Calculated properties

Formula  Symmetry  System  Method  Remark  Result
tetragonal ordered LiMg₀.₅Zn₀.₅As  P4̄m2, tetragonal  2 + 2 superlattice  GGA-PBEsol  -  volume 18.2 Å³/atom
La2AuAg3  Pmm2  at 3 GPa  PET-OMat-S (machine-learned potential)  -  volume 23.5 Å³/atom
Cu2CdSiSSe3  Cm  -  optB88-vdW+U  -  calculated band gap 0.79 eV
hexagonal Co3 Si1  P6₃/mmc, hexagonal  +1.2% uniaxial strain along [0001]  GGA-PBEsol  -  lowest zone-center optical phonon frequency (negative if imaginary) 57.82 cm⁻¹
rhombohedral Cr1 Hf2 Mn3  R3̄m, rhombohedral  +1.5% uniaxial strain along [1-100]  LDA  doubtful  magnetic moment per atom 0.42 μB per atom
LuSbO4  P2/c  on the lattice of LuBiO4  MACE-MPA-0 (machine-learned potential)  doubtful: this method may have relaxed the cell to another structure than the given one; without LO-TO splitting  highest Γ-point phonon frequency 674 cm⁻¹
LuYO4  Cm  -  vdW-DF-cx  doubtful  mh* (harmonic average over directions) 2.101 m0
orthorhombic Br1 Cs2 I3 Pb1  Immm, orthorhombic  -0.8% biaxial strain in the (001) plane  r²SCAN  -  lattice parameter a 5.886 angstrom; lattice parameter b 6.209 angstrom; lattice parameter c 19.54 angstrom; D_calc 4.341 g/cm^3; average nearest-neighbor distance 3.304 angstrom; shortest Br–neighbor distance in the first coordination shell 2.943 angstrom
orthorhombic Au1 Hf1 Ir1 Pt1  Pmmm, orthorhombic  -  HSE06  -  calculated band gap 0.00 eV
orthorhombic Al1 As1 O1 Zn1  Pca2₁, orthorhombic  -  r²SCAN+D3(BJ)  doubtful  static relative permittivity 12.9
SnGe2STe2  P3m1  -  PET-OMAD-S (machine-learned potential)  -  lowest zone-center optical phonon frequency (negative if imaginary) 57.54 cm⁻¹; lattice thermal conductivity (κxx + κyy + κzz)/3 at room temperature 1.516 W/(m K); κL (⊥ c, 300 K) 1.589 W/(m K); κL along the c axis at room temperature 1.371 W/(m K); directionally averaged lattice thermal conductivity at room temperature without isotope scattering 1.526 W/(m K)
hexagonal O1 Sr1 Te1 Zn1  P6₃mc, hexagonal  +1.5% biaxial strain in the (10-10) plane  r²SCAN  -  lattice parameter c 12.56 angstrom; D_calc 5.149 g/cm^3; average nearest-neighbor distance 2.234 angstrom; shortest Sr–neighbor distance in the first coordination shell 2.480 angstrom; maximum distance from Sr to its first-shell neighbors 2.497 angstrom; ε⊥ (normal to the (101̄0) plane) -1.031 %
orthorhombic Cu1 Ta1  Cmcm, orthorhombic  -  GGA-PBEsol  -  bulk elastic modulus 193 GPa
spinel MgTi₂O₄  -  +2% uniaxial strain along [001]  GFN1-xTB (tight binding)  without LO-TO splitting  highest Γ-point phonon frequency 549 cm⁻¹
trigonal Al3 Rh1 Ti2  P3m1, trigonal  -  PET-OMat-S (machine-learned potential)  -  elastic stiffness constant C44 18.74 GPa; VRH Poisson's ratio 0.423; longitudinal wave velocity of the polycrystalline aggregate 5.295 km s⁻¹; aggregate shear-wave velocity VS 1.929 km s⁻¹; θD from the mean sound velocity 258.2 K
tetragonal Au3 Zn1  P4/mmm, tetragonal  -  PET-OMAD-S (machine-learned potential)  -  elastic stiffness constant C44 41.88 GPa; VRH Poisson's ratio 0.436; longitudinal wave velocity of the polycrystalline aggregate 3.230 km s⁻¹; aggregate shear-wave velocity VS 1.084 km s⁻¹; θD from the mean sound velocity 145.4 K